Compound & Symmetry & System & Functional & Result \\
\hline
Co$_2$PtNiSi$_4$ & Pm, No. 6 & point defect Al$_{\mathrm{Si}}$ (site 1 of 4), 12.5% Al & GGA-PBEsol & density of states N(E) averaged over approximately E$_F$ ± 0.4 eV 0.347 states/eV per atom \\
CoNiB$_2$ & Pmn2$_1$, No. 31 & - & GGA-PBEsol & total density of states (TDOS) at E$_F$ 0.436 states/eV per atom \\
GeAsSe & Pnna & sheet, 1 layer & LDA & formation energy per atom -0.06 eV per atom \\
CdZn$_2$Se$_3$ & Imm2, No. 44 & (0 1 0) slab, 12.5 Å film & PBE0@PBE & electron affinity χ 3.87 eV \\